C4MoTa4V (No. 2), tungsten-for-tantalum substitution (W_Ta) (site 2 of 2), 1 in 12 / DFT (PBEsol) / density of states N(E) averaged over approximately EF ± 0.4 eV 0.549 states/eV per atom
famatinite-type AsCu3Se4, nitrogen-for-selenium substitution (N_Se), 1 in 16 / DFT (PBEsol) / density of states N(E) averaged over approximately EF ± 0.4 eV 0.413 states/eV per atom
AuPt2Te3 (No. 164), selenium-for-tellurium substitution (Se_Te), 1 in 18 / DFT (r2SCAN) / density of states N(E) averaged over approximately EF ± 0.4 eV 0.366 states/eV per atom
Co5MoTi6 (No. 65) / DFT (r2SCAN) / density of states N(E) averaged over approximately EF ± 0.4 eV 0.911 states/eV per atom